Simulation summary

trigonal HfW₂Se₈ [P-3m1] by HSE06+D3(BJ) (remark: doubtful) → effective mass of electrons 0.57 m₀
monoclinic Ca₂ScAgS₄ [P2/m] by DFT-r2SCAN (remark: doubtful) → effective mass of electrons 0.62 m₀
rhombohedral Ge₅Si₂ [R3m], under 1.5 GPa by DFT-PBEsol → effective mass of electrons 0.24 m₀
orthorhombic Ge₂N₂O [Imm2], -1% (100) biaxial strain by PBEsol+D3(BJ) → effective mass of electrons 0.33 m₀
InS [Pnnm] by TASK → effective mass of electrons 0.54 m₀; vs experimental value: electron mass 0.4 m_e (orthorhombic)
orthorhombic SrBiCuS₂Se [Cmcm] by WC → effective mass of electrons 0.30 m₀
tetragonal NICl₆ [P-42₁m] by r2SCAN+D3(BJ) → effective mass of electrons 1.53 m₀
tetragonal InAl₄PSb₄ [I-4], under 1 GPa by DFT-r2SCAN → effective mass of electrons 0.31 m₀
monoclinic Hf₂GeSiO₈ [P2/m], cell parameters taken from Hf₂SnSiO₈ by DFT-PBEsol → effective mass of electrons 0.38 m₀
orthorhombic Li₂ZnGeS₄ [Ama2] by BEEF-vdW → effective mass of electrons 0.33 m₀
Li3AuI4 [Amm2] by DFT-r2SCAN → effective mass of electrons 0.26 m₀
CdBe2HgS4 [I-42m] by DFT-HSE06 → effective mass of electrons 0.23 m₀
C2H6N10O2 [P-1] by optB86b-vdW (remark: doubtful) → effective mass of electrons 3.22 m₀
cubic K₂ZrPoO₆ [Fm-3m] by DFT-r2SCAN → effective mass of electrons 0.34 m₀
rhombohedral BaAl₂TiO₆ [R-3] by DFT-PBEsol → effective mass of electrons 2.27 m₀
monoclinic C₁₄H₁₂F₄Br₂N₂ [P2₁/c] by r2SCAN+D3(BJ) (remark: doubtful: the cell isn't fully relaxed) → effective mass of electrons 2.70 m₀
rhombohedral NaLiCa₂I₆ [R3] by DFT-r2SCAN → effective mass of electrons 0.87 m₀
monoclinic Tl₂H₄AsPO₈ [C2] by DFT-r2SCAN → effective mass of electrons 1.44 m₀
monoclinic ordered Al₀.₅Ga₀.₅Se [Cm] by r2SCAN+D3(BJ) (remark: doubtful) → effective mass of electrons 0.44 m₀
orthorhombic Br₃F [Cmc2₁], under 6 GPa by rev-vdW-DF2 → effective mass of electrons 0.31 m₀
tetragonal ordered Sc₀.₈Ga₀.₂N [I4/m] by DFT-r2SCAN (remark: doubtful) → effective mass of electrons 0.36 m₀
monoclinic C₃H₆O [P2₁/c], under 6 GPa by r2SCAN+rVV10 (remark: doubtful) → effective mass of electrons 2.45 m₀
monoclinic AlGa₃Se₄Te₂ [Cm] by DFT-PBEsol → effective mass of electrons 0.13 m₀
monoclinic Sr₃WS₆ [C2/m] by DFT-r2SCAN → effective mass of electrons 0.48 m₀
rhombohedral LiSc₂BiO₆ [R3], -1.5% (0001) biaxial strain by DFT-r2SCAN (remark: doubtful) → effective mass of electrons 0.79 m₀
triclinic Sc₂SnTeSe₄ [P1] by DFT-r2SCAN (remark: doubtful) → effective mass of electrons 0.77 m₀
trigonal Ca₃Ga₃Si₂SbO₁₄ [P321] by DFT-r2SCAN → effective mass of electrons 0.46 m₀
orthorhombic Y₂ScInN₄ [Pmm2] by TASK → effective mass of electrons 0.34 m₀
tetragonal BeCN₂ [I-42d] by GLLB-SC (remark: doubtful: the differences between the cells may be largely numerical noise or rounding) → effective mass of electrons 0.97 m₀
monoclinic CsAlS₂ [C2/c] by TASK → effective mass of electrons 0.79 m₀
hexagonal LiO [P6₃/mmc], [1-100] axis strained uniaxially by -0.75% by GLLB-SC → effective mass of electrons 0.99 m₀
RbY2TlSe4 [P-6m2], +2% biaxial strain in the (11-20) plane, other dimensions held by DFT-r2SCAN (remark: doubtful) → effective mass of electrons 0.78 m₀